Simulation summary

beryllium-doped GaSb with a dopant concentration of 10^19.75 cm⁻³, annealed at 550 °C after growth at 700 °C, an anion share of 0.95 and a hydrogen partial pressure of 10^−0.5 bar by our DFT code (r2SCAN) => base-10 logarithm of the hole concentration per cm³ 19.75, compensating charge density (log10 of the value in cm⁻³) 15.35, log₁₀ of the solubility C_sol in cm⁻³ 20.67, supersaturation of the dopant -0.564 eV
zinc-doped GaSb with a dopant concentration of 10^19.95 cm⁻³, annealed at 500 °C after growth at 625 °C, an anion share of 1 and a hydrogen partial pressure of 10^−3 bar by VASP (PBEsol with hybrid band edges) => base-10 logarithm of the hole concentration per cm³ 19.95, acceptor ionization energy 0.0107 eV, log₁₀ of the solubility C_sol in cm⁻³ 20.45, supersaturation of the dopant -0.282 eV
Ge with 50% Si, doped with 10^19.5 cm⁻³ Ga, grown at 820 °C by our DFT code (r2SCAN) => base-10 logarithm of the hole concentration per cm³ 19.50, supersaturation of the dopant -0.494 eV
tantalum-doped WS2 containing 25 mol% WSe2, with a dopant concentration of 10^20.5 cm⁻³, after growth in 10^−3 bar of hydrogen at 1100 °C and anion share 0.6 followed by annealing at 775 °C by our DFT code (r2SCAN) (remark: hydrogen from H2 or its compound with the anion, whichever gives it the lower chemical potential) => base-10 logarithm of the hole concentration per cm³ 20.50, supersaturation of the dopant -0.275 eV
Ga-doped (10^19.5 cm⁻³) GeSi with x_Si = 35% and a growth temperature of 900 °C by VASP (PBEsol) => base-10 logarithm of the hole concentration per cm³ 19.51, supersaturation of the dopant -0.614 eV
Si, doped with 10^20 cm⁻³ B, grown at 750 °C by VASP (PBEsol with hybrid band edges) => base-10 logarithm of the hole concentration per cm³ 20.00, acceptor ionization energy 0.0274 eV, compensating charge density (log10 of the value in cm⁻³) 12.42
BP, doped with 10^18.5 cm⁻³ Ge, grown at 1100 °C with anion share 0.3 by VASP (PBEsol) => base-10 logarithm of the hole concentration per cm³ 18.16, compensating charge density (log10 of the value in cm⁻³) 15.27, supersaturation of the dopant 0.261 eV
CdTe grown at 1000 °C (anion share 1) with Li at a doping level of 10^20.7 cm⁻³ by VASP (PBEsol) => base-10 logarithm of the hole concentration per cm³ 20.06, acceptor ionization energy 0.0498 eV, compensating charge density (log10 of the value in cm⁻³) 19.98, supersaturation of the dopant -0.121 eV
4H-SiC, doped with 10^20 cm⁻³ Al and 10^19.7 cm⁻³ N, grown at 1700 °C with anion share 1 by VASP (PBEsol with hybrid band edges) => base-10 logarithm of the hole concentration per cm³ 15.60, acceptor ionization energy 0.354 eV, supersaturation of the dopant 0.0835 eV
BP grown at 1100 °C (anion share 0.4) with Be at a doping level of 10^19.55 cm⁻³ by our DFT code (r2SCAN) => base-10 logarithm of the hole concentration per cm³ 19.55, acceptor ionization energy 0.0727 eV, supersaturation of the dopant 0.146 eV
GaSe grown at 650 °C (anion share 0.6) with Cd at a doping level of 10^20.2 cm⁻³ by our DFT code (r2SCAN) => base-10 logarithm of the hole concentration per cm³ 18.36, compensating charge density (log10 of the value in cm⁻³) 19.73, log₁₀ of the solubility C_sol in cm⁻³ 17.53, supersaturation of the dopant 0.649 eV
B-doped diamond (C) grown at 1600 °C with a dopant concentration of 10^20.7 cm⁻³ by VASP (PBEsol with hybrid band edges) => base-10 logarithm of the hole concentration per cm³ 20.70, compensating charge density (log10 of the value in cm⁻³) 14.46, log₁₀ of the solubility C_sol in cm⁻³ 19.58, supersaturation of the dopant 1.02 eV
nitrogen-doped MgTe containing 17 mol% ZnTe, with a dopant concentration of 10^15.6 cm⁻³, after growth in 10^0 bar of hydrogen at 700 °C and anion share 0.7 followed by annealing at 600 °C by VASP (PBEsol) => base-10 logarithm of the hole concentration per cm³ 15.61, supersaturation of the dopant -0.211 eV
MoSe2 grown at 1100 °C (anion share 0.72) with Nb at a doping level of 10^20.7 cm⁻³ by VASP (PBEsol with hybrid band edges) => base-10 logarithm of the hole concentration per cm³ 20.70, log₁₀ of the solubility C_sol in cm⁻³ 20.77, supersaturation of the dopant -0.0432 eV
carbon-doped GaAs with a dopant concentration of 10^19.21 cm⁻³, annealed at 550 °C after growth at 950 °C, an anion share of 0.45 and a hydrogen pressure of 10^−1 bar by our DFT code (r2SCAN) => base-10 logarithm of the hole concentration per cm³ 19.18, acceptor ionization energy 0.0202 eV, compensating charge density (log10 of the value in cm⁻³) 17.54, supersaturation of the dopant 1.32 eV
MoS2 grown at 1100 °C (anion share 0.7) with Nb at a doping level of 10^20.7 cm⁻³ by HSE06 defect energies with mass action => base-10 logarithm of the hole concentration per cm³ 20.70, log₁₀ of the solubility C_sol in cm⁻³ 20.58, supersaturation of the dopant 0.0890 eV